amorphous InGaZnO4 with a low mass density of 5.24 g cm⁻³, Ga atom (bonded to 4 O; 3.80 Å from the defect) at an O vacancy (charge 0; the missing O was bonded to 2 Ga and 1 Zn; nearest metals Zn at 1.5 Å, Ga at 1.5 Å, Ga at 2.6 Å, In at 3.3 Å and In at 3.8 Å); HSE06 on r²SCAN geometries (remark: such values missed their lab check; a learned potential made the glass; includes a lasting rearrangement of the glass); quadrupole coupling C_Q of ⁷¹Ga 19.1 MHz